First-principles data

Within MS-B86bl, GeHfO$_3$ [R3m] is found to have a calculated max. energy gap near E$_F$ of 3.913 eV and a calculated E$_{LUMO}$ − E$_{HOMO}$ of 3.913 eV.